First-principles data

formula  symmetry  case  functional  bulk modulus B_0 [GPa]
VSiP  P4/nmm  using the TaSiP cell parameters  DFT (PBEsol)  95